{"formula": "Co2TiSi", "sg": "Fm-3m", "xc": "rVV10", "spin moment at the Co site [μ_B]": 1.02, "spin moment at the Ti site [μ_B]": 0.01}